First-principles data

Ni6RhO8 [Fm-3m]; r²SCAN+U; net spin moment 0.07 μB per atom
RuS2 [I-4m2]; r2SCAN; net spin moment 0.00 μB per atom
Sc2InC [P6_3/mmc]; r2SCAN; net spin moment 0.00 μB per atom
Cs2PtH6 [Fm-3m]; r2SCAN; net spin moment 0.00 μB per atom
CaCdHf2O6 [Pmn2_1]; r2SCAN; net spin moment 0.00 μB per atom
LaRhTe [P2_13]; r2SCAN; net spin moment 0.00 μB per atom
NaHF2 [I4/m]; PBE; net spin moment 0.00 μB per atom
LiBaSb [P63/mmc]; r²SCAN+rVV10; net spin moment 0.00 μB per atom